Compound, Symmetry, System, Theory, Result, measured
K3Ag3Sb2, R-3m, -, r²SCAN, density 4.57 g/cm³; energy above competing phases -30 meV/atom; cohesive energy 2.46 eV/atom, -
orthorhombic OSn, Pca21, -, r2SCAN+rVV10, density 5.88 g/cm³; energy above competing phases 59 meV/atom; cohesive energy 4.56 eV/atom, "OSn (tP4, P4/nmm): density 6.45 g/cm³; OSn (tetragonal, P4/nmm): cohesive energy 4.3188 eV per atom (0 K)"
orthorhombic AgO4Ra3, Pmmm, -, r²SCAN, density 8.55 g/cm³; cohesive energy 4.38 eV/atom; states at Fermi level 0.081 per eV per atom, -
orthorhombic GeRuU, Pnma, spin-unpolarized, r²SCAN, density 12.17 g/cm³; cohesive energy 5.64 eV/atom; states at Fermi level 1.498 per eV per atom, -
orthorhombic Cs4Ni3O8Rh, Amm2, -, r²SCAN, density 4.36 g/cm³; energy above competing phases 53 meV/atom; cohesive energy 4.06 eV/atom, -
orthorhombic Al2Cu2Se5Zn, C222, -, r²SCAN, density 4.88 g/cm³; energy above competing phases 9 meV/atom; cohesive energy 3.67 eV/atom, -
Cs2Co2O5, P-43m, -, r2SCAN+U, density 3.85 g/cm³; energy above competing phases 163 meV/atom, -
orthorhombic Lu2NpPt5Sc2, Cmcm, -, GGA-PBEsol, density 14.03 g/cm³; states at Fermi level 1.28 per eV per atom, -
orthorhombic BLi6N3, Pmmm, -, r²SCAN, density 1.49 g/cm³; energy above competing phases 35 meV/atom; cohesive energy 3.72 eV/atom, -
cubic Ac2FeNiO6, Fm-3m, -, r²SCAN, density 9.08 g/cm³; cohesive energy 5.98 eV/atom; states at Fermi level 0.03 per eV per atom, -
triclinic Cl2OSe, P-1, -, r2SCAN+D4, density 2.76 g/cm³; energy above competing phases 6 meV/atom, -
CaW2O7, Cmc21, -, r²SCAN, density 6.91 g/cm³; energy above competing phases 147 meV/atom; cohesive energy 6.29 eV/atom, -